wurtzite Al0.83Sc0.17N with Lu on 2.08% of the cation sites, stress-free, one quasi-random Al39Sc8LuN48 cell
functional: HSE
longitudinal bulk acoustic wave velocity along the c axis, open circuit: 9.49 km s⁻¹

wurtzite ZnO doped with 8.33% Ca on the cation sites, (0001) film at +3% biaxial strain, one quasi-random Zn44Ca4O48 cell
functional: DFT-LDA
remark: not checked against measurements
longitudinal bulk acoustic wave velocity along the c axis, open circuit: 5.85 km s⁻¹

wurtzite Ga₀.₇₅Sc₀.₂₅N doped with 2.08% Y on the cation sites, stress-free, one quasi-random Ga35Sc12YN48 cell
functional: GGA-PBEsol
remark: not checked against measurements
longitudinal bulk acoustic wave velocity along the c axis, open circuit: 7.05 km s⁻¹

wurtzite GaN with Y on 41.7% of the cation sites, stress-free, one quasi-random Ga28Y20N48 cell
functional: GGA-PBEsol
remark: not checked against measurements
longitudinal bulk acoustic wave velocity along the c axis, open circuit: 6.07 km s⁻¹

zinc- and hafnium-codoped wurtzite AlN, with 4.17% and 4.17% of cation sites occupied, respectively, stress-free, one quasi-random Al44Zn2Hf2N48 cell
functional: GGA-PBEsol
longitudinal bulk acoustic wave velocity along the c axis, open circuit: 9.67 km s⁻¹

wurtzite Al0.75Sc0.25N with Hf on 12.5% of the cation sites and compensating vacancies on 4.17% of the cation sites, stress-free, one quasi-random Al28Sc12Hf6N48 cell
functional: HSE
longitudinal bulk acoustic wave velocity along the c axis, open circuit: 7.50 km s⁻¹

wurtzite AlN with Gd on 16.7% of the cation sites, stress-free, one quasi-random Al40Gd8N48 cell
functional: DFT-LDA
longitudinal bulk acoustic wave velocity along the c axis, open circuit: 8.32 km s⁻¹

wurtzite GaN with Mg on 8.33% of the cation sites and Ti on 8.33% of the cation sites, (0001) film at 0% biaxial strain, one quasi-random Ga40Mg4Ti4N48 cell
functional: DFT-LDA
remark: not checked against measurements
longitudinal bulk acoustic wave velocity along the c axis, open circuit: 7.82 km s⁻¹

wurtzite Ga₀.₇₅Sc₀.₂₅N doped with 4.17% La on the cation sites, stress-free, one quasi-random Ga34Sc12La2N48 cell
functional: GGA-PBEsol
remark: not checked against measurements
longitudinal bulk acoustic wave velocity along the c axis, open circuit: 6.87 km s⁻¹

wurtzite Ga₀.₇₅Sc₀.₂₅N doped with 12.5% La on the cation sites, stress-free, one quasi-random Ga30Sc12La6N48 cell
functional: r²SCAN
remark: not checked against measurements
longitudinal bulk acoustic wave velocity along the c axis, open circuit: 6.50 km s⁻¹

wurtzite GaN with Sb on 33.3% of the cation sites, stress-free, one quasi-random Ga32Sb16N48 cell
functional: GGA-PBEsol
remark: not checked against measurements
longitudinal bulk acoustic wave velocity along the c axis, open circuit: 5.06 km s⁻¹

wurtzite AlN doped with Zn on 18.8% of cation sites and charge-compensated by vacancies on 6.25% of the N sites, stress-free, one quasi-random Al39Zn9N45 cell
functional: r²SCAN
longitudinal bulk acoustic wave velocity along the c axis, open circuit: 9.49 km s⁻¹

wurtzite Al₀.₇₅Sc₀.₂₅N doped with 16.7% Ga on the cation sites, (0001) film at +1% biaxial strain, one quasi-random Al28Sc12Ga8N48 cell
functional: GGA-PBEsol
remark: not checked against measurements
longitudinal bulk acoustic wave velocity along the c axis, open circuit: 8.34 km s⁻¹

wurtzite ZnO doped with La (12.5% of cation sites), charge-compensated by cation vacancies (6.25% of cation sites), stress-free, one quasi-random Zn39La6O48 cell
functional: GGA-PBEsol
remark: not checked against measurements
longitudinal bulk acoustic wave velocity along the c axis, open circuit: 5.51 km s⁻¹

zinc- and titanium-codoped wurtzite GaN, with 4.17% and 4.17% of cation sites occupied, respectively, stress-free, one quasi-random Ga44Zn2Ti2N48 cell
functional: HSE
remark: not checked against measurements
longitudinal bulk acoustic wave velocity along the c axis, open circuit: 8.04 km s⁻¹

magnesium- and titanium-codoped wurtzite AlN, with 12.5% and 12.5% of cation sites occupied, respectively, stress-free, one quasi-random Al36Mg6Ti6N48 cell
functional: r²SCAN
longitudinal bulk acoustic wave velocity along the c axis, open circuit: 9.71 km s⁻¹

wurtzite Al₀.₆₇Sc₀.₃₃N doped with 16.7% Ga on the cation sites, (0001) film at -3% biaxial strain, one quasi-random Al24Sc16Ga8N48 cell
functional: GGA-PBEsol
remark: not checked against measurements
longitudinal bulk acoustic wave velocity along the c axis, open circuit: 8.68 km s⁻¹

wurtzite AlN with Sc on 33.3% of the cation sites, stress-free, one quasi-random Al32Sc16N48 cell
functional: r²SCAN
longitudinal bulk acoustic wave velocity along the c axis, open circuit: 8.85 km s⁻¹

wurtzite GaN doped with 33.3% La on the cation sites, (0001) film at -3% biaxial strain, one quasi-random Ga32La16N48 cell
functional: r²SCAN+rVV10
remark: not checked against measurements
longitudinal bulk acoustic wave velocity along the c axis, open circuit: 5.46 km s⁻¹

wurtzite AlN with Be on 4.17% of the cation sites and Ge on 4.17% of the cation sites, stress-free, one quasi-random Al44Be2Ge2N48 cell
functional: r²SCAN+rVV10
longitudinal bulk acoustic wave velocity along the c axis, open circuit: 10.98 km s⁻¹

calcium- and germanium-codoped wurtzite AlN, with 8.33% and 8.33% of cation sites occupied, respectively, stress-free, one quasi-random Al40Ca4Ge4N48 cell
functional: DFT-LDA
longitudinal bulk acoustic wave velocity along the c axis, open circuit: 9.89 km s⁻¹

wurtzite AlN, (0001) film at -3% biaxial strain
functional: DFT-LDA
remark: not checked against measurements
longitudinal bulk acoustic wave velocity along the c axis, open circuit: 11.73 km s⁻¹

wurtzite GaN with La on 25% of the cation sites, stress-free, one quasi-random Ga36La12N48 cell
functional: GGA-PBEsol
remark: not checked against measurements
longitudinal bulk acoustic wave velocity along the c axis, open circuit: 6.15 km s⁻¹

wurtzite ZnO alloyed with Mg at 50% of cation sites, with Mg filling contiguous (0001) planes in turn, stress-free, Zn24Mg24O48 cell
functional: HSE
remark: not checked against measurements
longitudinal bulk acoustic wave velocity along the c axis, open circuit: 7.11 km s⁻¹